[HSE06-D3(BJ)//r2SCAN+rVV10] amorphous SiO₂ film surface with an areal OH density of 4.1/nm², reaction Ru(chd)(CO)3 → Ru(chd)(CO)2* + CO (Ru(chd)(CO)3 = tricarbonyl(1,3-cyclohexadiene)ruthenium) at a full inhibitor layer of bis(dimethylamino)dimethylsilane (bound by SiMe2(NMe2)2 + H* → SiC4H12N* + C2H7N; 2.1 per nm²), surface cell area 1.45 nm² (remark: not checked against measurements; one patch of a glass that a learned potential made; the slab has a lower form): saddle-point energy relative to the isolated reactants = 1.61 eV, energy barrier with respect to the adsorbed state = 2.40 eV, E_TS(inhibited) − E_TS(uninhibited), each at its best site = 0.82 eV, ΔE_rxn (separated reactants → adsorbed products) = 1.22 eV, reaction energy from the separated reactants to the separated products = 1.25 eV
[HSE06-D3(BJ)//r2SCAN+rVV10] amorphous Si3N4 with 4.3 NH2 and 4.3 NH per nm², reaction [C2H3O2]* + HfCp(NMe2)3 → NMe2* + [C2H3O2]Hf(C5H5)(NMe2)2 (HfCp(NMe2)3 = (cyclopentadienyl)tris(dimethylamido)hafnium) at a full inhibitor layer of acetic acid (bound by AcOH + NH2* → C2H3O2* + NH3; 4.3 per nm²), less one molecule per cell,, 1.16 nm² cell (remark: not checked against measurements; from a constrained structure, not a true saddle; its edge-sharing tetrahedra may be unusually reactive; one patch of a glass that a learned potential made; the slab has a lower form): saddle-point energy relative to the isolated reactants = 0.81 eV, energy barrier with respect to the adsorbed state = 1.73 eV
[optB88-vdW//r2SCAN+rVV10] bare Cu(111), reaction Hf(OtBu)4 → Hf(OtBu)3* + OtBu* (Hf(OtBu)4 = tetrakis(tert-butoxo)hafnium) at a full inhibitor layer of pyridine (bound by pyridine → C5H4N* + ½ H2; 4.7 per nm²), less one molecule per cell,, 1.48 nm² cell (remark: not checked against measurements; a surface atom is drawn up, over an unknown barrier; from a constrained structure, not a true saddle): saddle-point energy relative to the isolated reactants = 2.28 eV, energy barrier with respect to the adsorbed state = 3.53 eV, E_TS(inhibited) − E_TS(uninhibited), each at its best site = 3.04 eV
[optB88-vdW//r2SCAN+rVV10] Ru (0001), bare, reaction [C11H19O2]* + HfCp(NMe2)3 → NMe2* + [C11H19O2]Hf(C5H5)(NMe2)2* (HfCp(NMe2)3 = (cyclopentadienyl)tris(dimethylamido)hafnium) at a full inhibitor layer of 2,2,6,6-tetramethyl-3,5-heptanedione (enol) (bound by Hthd → C11H19O2* + ½ H2; 1.9 per nm²), surface cell area 1.57 nm² (remark: not checked against measurements; from a constrained structure, not a true saddle): saddle-point energy relative to the isolated reactants = 2.21 eV, energy barrier with respect to the adsorbed state = 3.09 eV
[rev-vdW-DF2//r2SCAN+rVV10] W (110), bare, reaction Zr(NMe2)4 → C8H23N4Zr* + H* (by C-H scission; Zr(NMe2)4 = tetrakis(dimethylamido)zirconium) at a full inhibitor layer of (dimethylamino)trimethylsilane (bound by SiMe3(NMe2) → SiC5H14N* + ½ H2; 2.0 per nm²), less one molecule per cell,, surface cell area 1.48 nm² (remark: not checked against measurements; other bonds change too): saddle-point energy relative to the isolated reactants = -1.31 eV, energy barrier with respect to the adsorbed state = 0.49 eV, E_TS(inhibited) − E_TS(uninhibited), each at its best site = 1.89 eV, ΔE_rxn (separated reactants → adsorbed products) = -2.50 eV
[optB88-vdW//r2SCAN+rVV10] bare TiN(100), reaction MoCl5 → MoCl4* + Cl* at a full inhibitor layer of butanal (bound by butanal → C4H7O* + ½ H2; 5.6 per nm²), less one molecule per cell,, 1.78 nm² cell (remark: not checked against measurements; from a constrained structure, not a true saddle): saddle-point energy relative to the isolated reactants = -1.14 eV, E_TS(inhibited) − E_TS(uninhibited), each at its best site = 3.93 eV
[rev-vdW-DF2//r2SCAN+rVV10] amorphous HfO₂ film surface with an areal OH density of 6.7/nm², reaction O-H* + Hf(MeCp)2Me(OMe) → O-Hf(MeCp)2(OMe)* + CH4 (Hf(MeCp)2Me(OMe) = methoxo(methyl)bis(methylcyclopentadienyl)hafnium) at a full inhibitor layer of acetylacetone (enol) (bound by Hacac + OH* → C5H7O2* + H2O; 3.3 per nm²), surface cell area 1.19 nm² (remark: not checked against measurements; a higher saddle may lie on the way; a spectator ligand has slipped on or left its metal; a surface atom is drawn up, over an unknown barrier; an unconfirmed saddle; one patch of a glass that a learned potential made): saddle-point energy relative to the isolated reactants = 2.12 eV, energy barrier with respect to the adsorbed state = 2.79 eV, E_TS(inhibited) − E_TS(uninhibited), each at its best site = 2.52 eV
[PBE0-D3(BJ) on r2SCAN+rVV10 geometries] amorphous Si₅₂N₅₆H₁₆ (a model of Si-rich SiN:H at 13 at.% H concentration), reaction Si-Si + HF → Si-F + H-Si of one molecule with one Si-Si bond, Si–Si scission at a site chosen as representative, 2.41 Å bond, target Si bound to 1 H, 2 N and 1 Si, leaving-group Si to 3 N and 1 Si at 107°, 110° and 111° to the cleaved bond (remark: barely checked against measurements; the glass is a bond-switching model; other bonds change too; probably about 0.2 eV too low, to judge by coupled cluster on molecules): saddle-point energy (isolated molecule + pristine glass taken as zero) = 1.66 eV, ΔE‡ relative to the molecule's lowest minimum beside the bond = 1.66 eV
[rev-vdW-DF2//r2SCAN+rVV10] amorphous Al₂O₃ film surface with an areal OH density of 7.2/nm², reaction O-H* + GeH4 → O-GeH3* + H2, surface cell area 1.11 nm² (remark: r2SCAN+rVV10 missed its lab check on barriers; a higher saddle may lie on the way; a lower path may exist; one patch of a glass that a learned potential made; other bonds change too; the slab has a lower form): saddle-point energy relative to the isolated reactants = 1.30 eV
[RPBE//r2SCAN+rVV10] Mo (110), bare, reaction Si(OH)(OtBu)3 → Si(OH)(OtBu)2* + OtBu* (Si(OH)(OtBu)3 = tris(tert-butoxy)(hydroxy)silane), surface cell area 1.12 nm² (remark: r2SCAN+rVV10 missed its lab check on barriers; crowded by its periodic images): saddle-point energy relative to the isolated reactants = 1.66 eV
[r2SCAN+rVV10] amorphous SiOCN (hydrogen content 11 at.%, cell composition Si₄₀O₄₀N₁₈C₁₀H₁₄), reaction Si-C + HF → Si-F + H-C of one molecule with one Si-C bond, single representative site, bond length 1.88 Å, nearest neighbors 2 O, 1 N and 1 C for the attacked Si and 2 H and 2 Si for the leaving C, whose other bonds lie at 106°, 106° and 129° to the breaking bond (remark: barely checked against measurements; the glass is a bond-switching model; probably about 0.2 eV too low, to judge by coupled cluster on molecules): saddle-point energy (isolated molecule + pristine glass taken as zero) = 1.47 eV, ΔE‡ relative to the molecule's lowest minimum beside the bond = 1.90 eV
[optB88-vdW//r2SCAN+rVV10] Pt (111), bare, reaction Hf(NMe2)4 → C8H23HfN4* + H* (by C-H scission; Hf(NMe2)4 = tetrakis(dimethylamido)hafnium) at a full inhibitor layer of aniline (bound by aniline → aniline*; 1.8 per nm²), surface cell area 1.67 nm² (remark: not checked against measurements): saddle-point energy relative to the isolated reactants = -0.26 eV, energy barrier with respect to the adsorbed state = 1.04 eV, E_TS(inhibited) − E_TS(uninhibited), each at its best site = 2.66 eV, ΔE_rxn (separated reactants → adsorbed products) = -0.84 eV